{"compound": "β-aluminium titanate", "space_group": "Cmcm", "system": "-1.2% strain applied along the [010] axis", "method": "DFT-PBEsol", "remark": "without LO-TO splitting", "highest Γ-point phonon frequency [1/cm]": 884}
{"compound": "In2TiF6", "space_group": "C2/m", "system": "+4.5% shear strain between [001] and [010]", "method": "DFT-PBEsol", "strain-induced change in total energy [meV/atom]": 0.332, "stress in shear [GPa]": 0.136}
{"compound": "Ba2Ag2In", "space_group": "Immm", "method": "PET-MAD-S 1.6 (machine-learned potential)", "remark": "without LO-TO splitting", "highest Γ-point phonon frequency [1/cm]": 104}
{"compound": "BaCdIn3", "space_group": "I-4m2", "system": "+2% strain applied along the [100] axis", "method": "r2SCAN+SOC", "near-Fermi-level density of states (DOS, window half-width ≈ 0.2 eV) [states/eV per atom]": 0.344}
{"compound": "Ru4NiPt3P4", "space_group": "P-43m", "method": "DFT-HSE06", "cell volume per atom [Å3/atom]": 13.8}
{"compound": "Zn3BiI3", "space_group": "Pm", "method": "DFT-HSE06", "calculated energy gap [eV]": 1.10}
{"compound": "SrAl2C2", "space_group": "P-3m1", "method": "PET-MAD-S 1.6 (machine-learned potential)", "wavenumber of the lowest-lying optical phonon at the Brillouin zone centre (negative if imaginary) [1/cm]": 156.7, "mean κ_lat (T = 300 K) [W/mK]": 19.94, "lattice thermal conductivity κ⊥ (normal to c) at 300 K [W/mK]": 23.29, "c-axis phonon thermal conductivity κph at T = 300 K [W/mK]": 13.23, "average lattice thermal conductivity of the isotopically pure crystal at 300 K [W/mK]": 20.11}
{"compound": "Ca4Sn2SeS7", "space_group": "Pm", "method": "DFT-PBEsol", "K0 [GPa]": 58}
{"compound": "ZrIn2Si", "space_group": "I4/mmm", "method": "DFT-r2SCAN", "basal-plane ρλ [10⁻¹⁶ Ω m²]": 12.71, "bulk resistivity × MFP, c direction [10⁻¹⁶ Ω m²]": 10.05}
{"compound": "CuAl3", "space_group": "P4/nmm", "method": "DFT-r2SCAN", "near-Fermi-level density of states (DOS, window half-width ≈ 0.2 eV) [states/eV per atom]": 0.317}
{"compound": "Sb2Se2Te", "space_group": "R3m", "system": "uniaxially strained by +2.4% along [1-100], zero transverse strain", "method": "r2SCAN+rVV10", "calculated Eg^dir [eV]": 0.496}
{"compound": "V2Fe", "space_group": "Fmmm", "method": "DFT (LDA)", "near-Fermi-level density of states (DOS, window half-width ≈ 0.2 eV) [states/eV per atom]": 1.014, "average vF [10⁵ m/s]": 3.480, "spin polarization near the Fermi level [%]": 26.85, "maximum spin magnetic moment on a single atom [Bohr magnetons]": 1.285}
{"compound": "ordered SrMgZnSi1.5Ge0.5", "space_group": "C2", "method": "DFT-r2SCAN", "mass density [g cm⁻³]": 4.065, "⟨dNN⟩ [Å]": 2.696, "lattice parameter a [Å]": 6.219, "lattice constant b [Å]": 10.81, "unit-cell parameter c [Å]": 6.215, "interaxial angle β in the conventional cell [deg]": 90.38}
{"compound": "Au2NiSn", "space_group": "P4/mmm", "method": "WC", "near-Fermi-level density of states (DOS, window half-width ≈ 0.2 eV) [states/eV per atom]": 0.635, "average vF [10⁵ m/s]": 5.166}
{"compound": "Ta3Al5", "space_group": "Cmmm", "method": "DFT-PBEsol", "elastic Debye temperature θD [K]": 381.5}
{"compound": "cubic PbMoO3", "method": "WC", "near-Fermi-level density of states (DOS, window half-width ≈ 0.4 eV) [states/eV per atom]": 0.464}